Calculated properties

Calculations on IrAl3 in P-6m2 with DFT-PBE yield a bulk elastic modulus of 113 GPa.

With PET-MAD-S 1.6 (machine-learned potential), we obtain for PbTe₂Zn in R3̄m, no. 166 a bulk elastic modulus of 46 GPa.